Calculated properties

[DFT (LDA)] cubic cobalt aluminate (CoAl2O4) in Fd-3m (remark: not the ground state): average volume per atom = 9.2 A^3/atom